{"compound": "hexagonal niobium digermanide (NbGe2)", "space_group": "P6_222", "method": "r²SCAN", "volume [Å³ per atom]": 16.2}
{"compound": "KSn2Sb2", "space_group": "R-3m", "method": "r²SCAN+rVV10", "formation energy [eV per atom]": -0.26}
{"compound": "PdAlTe2", "space_group": "I-42d", "system": "(100) surface", "method": "r²SCAN+rVV10", "work function [eV]": 5.00}
{"compound": "Ba3ThS7", "space_group": "Imm2", "method": "r²SCAN+rVV10", "formation energy [eV per atom]": -2.05}
{"compound": "triclinic RuHf7O16", "space_group": "P1", "system": "(010) face", "method": "r²SCAN", "remark": "may be polar", "surface energy [J/m²]": 1.47}
{"compound": "monoclinic VSbO5", "space_group": "P2_1/m", "method": "r²SCAN+rVV10", "shear modulus [GPa]": 44, "Young's modulus [GPa]": 108}
{"compound": "Pd6Ga2B", "space_group": "Fm-3m", "system": "(100) surface", "method": "PBEsol", "surface energy [J/m²]": 1.58}
{"compound": "cubic Ir7Ca4As6", "space_group": "Im-3m", "method": "r²SCAN", "bulk modulus [GPa]": 145}
{"compound": "monoclinic HfTe4", "space_group": "P2_1/m", "method": "r²SCAN+D4", "net magnetic moment [μB per atom]": 0.00}
{"compound": "monoclinic Ru2Y5O12", "space_group": "C2/m", "method": "r²SCAN", "bulk modulus [GPa]": 167}
{"compound": "Ba3Sr3Be2O8", "space_group": "P-6", "method": "r²SCAN", "density [g/cm³]": 5.09, "energy above competing phases [meV/atom]": 96, "cohesive energy [eV/atom]": 5.43}
{"compound": "orthorhombic Au3IrZr2", "space_group": "Amm2", "system": "(100) face, sites: 2", "method": "RPA, on RPBE's structures", "adsorption energy of CO in the RPA [eV]": -1.66}